As2Se3 (C2/m), Zr on As's site, on the 4i site with 6 Se neighbours at a mean 2.68 Å
functional: HSE06
nearest-neighbour Zr–Se distance, charge state +1: 2.61 angstrom
zirconium displacement from the lattice site in the +1 charge state: 0.11 angstrom
nearest-neighbour Zr–Se distance, charge state -1: 2.57 angstrom
zirconium displacement from the lattice site in the -1 charge state: 0.15 angstrom